Simulation summary

compound; space group; system; method; remark; result
Pd2Si; P-62m; Pt on Pd's site, the lowest of the inequivalent sites, rich limits set by the pure elements or spontaneous vacancies, ignoring other compounds; RPBE on r2SCAN geometries; not checked against measurements; "Pt impurity formation energy in the Pd-rich limit, referenced to bulk Pt -0.12 eV; Pt impurity formation energy in the Si-rich limit, referenced to bulk Pt -1.12 eV"
Nb4N3; I4/mmm; Na atom occupying a Nb lattice site (Na_Nb), the lowest of the inequivalent sites; PBEsol on r2SCAN geometries; not checked against measurements; heat of solution of sodium (references: bulk Na and bulk Nb) 1.83 eV
Ta4N5; I4/m; Bi on Ta's site, rich limits set by the pure elements or spontaneous vacancies, ignoring other compounds; PBEsol on r2SCAN geometries; not checked against measurements; "Bi impurity formation energy in the Ta-rich limit, referenced to bulk Bi 7.78 eV; Bi impurity formation energy in the N-rich limit, referenced to bulk Bi 4.95 eV"
PtAl2 (platinum dialuminide); Fm-3m; Ga atom occupying an Al lattice site (Ga_Al); r²SCAN; not checked against measurements; heat of solution of gallium (references: bulk Ga and bulk Al) 0.47 eV
InGaZnO4 in the amorphous state; -; one Ne atom, at one cell's lowest site, centred 2.39 Å from the nearest atom of the undisturbed glass, closest contact Ne to Zn 2.47 Å; PBE0-D3(BJ) on r2SCAN+rVV10 geometries; "not checked against measurements; a learned potential made the glass"; solution energy E_sol (gas-phase reference, negative = bound) 0.48 eV
Ni2Si (dinickel silicide); Pnma; Re atom occupying a Ni lattice site (Re_Ni), the lowest of the inequivalent sites, rich limits set by the pure elements or spontaneous vacancies, ignoring other compounds; optB86b-vdW on r2SCAN geometries; not checked against measurements; "Re impurity formation energy in the Ni-rich limit, referenced to bulk Re 1.03 eV; Re impurity formation energy in the Si-rich limit, referenced to bulk Re 0.23 eV"
MoP (molybdenum phosphide); P-6m2; Be atom occupying a Mo lattice site (Be_Mo); r²SCAN; not checked against measurements; heat of solution of beryllium (references: bulk Be and bulk Mo) 2.76 eV
added Ni atom in a-GeSe; -; charge -1, Fermi level at mid-gap, mean over cells' lowest sites; DD-PBE0 on r2SCAN geometries; "not checked against measurements; a learned potential made the glass"; formation energy with μ_Ni set to the energy of an isolated Ni atom -4.17 eV
Mo3Al; Pm-3n; Pd atom occupying an Al lattice site (Pd_Al); r²SCAN; not checked against measurements; heat of solution of palladium (references: bulk Pd and bulk Al) 1.46 eV
interstitial Ti atom in fluorinated silicate glass (SiOF) containing 7% F; -; charge +2, Fermi level at mid-gap, mean over cells' lowest sites; PBEsol on r2SCAN geometries; "not checked against measurements; the glass is a bond-switching model"; "solution energy with respect to elemental bulk Ti 2.23 eV; formation energy with μ_Ti set to the energy of an isolated Ti atom -3.59 eV"
TiAlN2; I4_1/amd; Bi atom occupying a N lattice site (Bi_N), an ordered alloy; optB86b-vdW on r2SCAN geometries; not checked against measurements; solution energy of Bi relative to bulk Bi and N2 14.21 eV
an extra Pt atom in hydrogenated amorphous silicon nitride (SiN:H) with 20% H; -; charge 0, mean over cells' lowest sites; r²SCAN; "not checked against measurements; the glass is a bond-switching model; the glass settled further in some cells"; "solution energy with respect to elemental bulk Pt 0.20 eV; formation energy with μ_Pt set to the energy of an isolated Pt atom -5.47 eV"
added Zn atom in a-Hf41Si11N48; -; relaxed from the largest voids, mean over sites; PBEsol on r2SCAN geometries; "not checked against measurements; a learned potential made the glass"; solution energy with respect to elemental bulk Zn 0.58 eV
Ti2N (dititanium nitride); P4_2/mnm; Ga interstitial (Ga_i); RPBE on r2SCAN geometries; not checked against measurements; Ga defect formation energy (reference: elemental bulk Ga) 3.87 eV
LaAlO3 in the amorphous state; -; one Ar atom, at one cell's lowest site, centred 2.52 Å from the nearest atom of the undisturbed glass, closest contact Ar to O 2.73 Å; r2SCAN+rVV10; "not checked against measurements; a learned potential made the glass"; "solution energy E_sol (gas-phase reference, negative = bound) 0.80 eV; E_sol(with ZPE) − E_sol(without ZPE) 0.03 eV"
added P atom in a-W50Si20N30; -; relaxed from the largest voids, mean over sites; PBEsol on r2SCAN geometries; "not checked against measurements; a learned potential made the glass"; solution energy with respect to elemental bulk P -0.17 eV
Ti2CN; I4_1/amd; Ta interstitial (Ta_i), an ordered alloy; PBEsol on r2SCAN geometries; "not checked against measurements; it pushes an atom of Ti off its site"; Ta defect formation energy (reference: elemental bulk Ta) 8.85 eV
IrSi (iridium monosilicide); Pnma; Zn atom occupying an Ir lattice site (Zn_Ir); r²SCAN; not checked against measurements; heat of solution of zinc (references: bulk Zn and bulk Ir) 0.97 eV
WN (tungsten mononitride); Pm-3m; Nb atom occupying a W lattice site (Nb_W); PBEsol on r2SCAN geometries; not checked against measurements; heat of solution of niobium (references: bulk Nb and bulk W) -0.79 eV
WC (tungsten carbide); P-6m2; Y atom occupying a W lattice site (Y_W); r²SCAN; "not checked against measurements; may not be converged with the cell's size"; heat of solution of yttrium (references: bulk Y and bulk W) 4.08 eV
RuTi; Pm-3m; Ca atom occupying a Ru lattice site (Ca_Ru); RPBE on r2SCAN geometries; "not checked against measurements; may not be converged with the cell's size"; heat of solution of calcium (references: bulk Ca and bulk Ru) 4.60 eV
GeSe2 in the amorphous state; -; one CO molecule, at one cell's lowest site, centred 3.2 Å from the nearest atom of the undisturbed glass, closest contact C to Se 3.22 Å; r2SCAN+rVV10; "not checked against measurements; a learned potential made the glass"; "solution energy E_sol (gas-phase reference, negative = bound) -0.21 eV; E_sol(with ZPE) − E_sol(without ZPE) 0.03 eV"
CoSi2 (cobalt disilicide); Fm-3m; In atom occupying a Si lattice site (In_Si); RPBE on r2SCAN geometries; "not checked against measurements; may not be converged with the cell's size"; heat of solution of indium (references: bulk In and bulk Si) 2.10 eV
Ni2Al3; P-3m1; Be atom occupying an Al lattice site (Be_Al), the lowest of the inequivalent sites, rich limits set by the pure elements or spontaneous vacancies, ignoring other compounds; optB86b-vdW on r2SCAN geometries; not checked against measurements; "Be impurity formation energy in the Ni-rich limit, referenced to bulk Be -0.13 eV; Be impurity formation energy in the Al-rich limit, referenced to bulk Be 0.90 eV"